Computed values

With r²SCAN, we obtain for Al3Mg2S8V (R-3m, rhombohedral) an avg. Bader charge (Mg) of 1.68 e, an avg. Bader charge (Al) of 2.37 e, an avg. Bader charge (V) of 1.59 e and an avg. Bader charge (S) of -1.51 e.
Calculations on Na2S6Si2Zn (Cc, monoclinic) with r²SCAN yield an avg. Bader charge (Na) of 0.88 e, an avg. Bader charge (Zn) of 0.96 e, an avg. Bader charge (Si) of 2.69 e and an avg. Bader charge (S) of -1.35 e.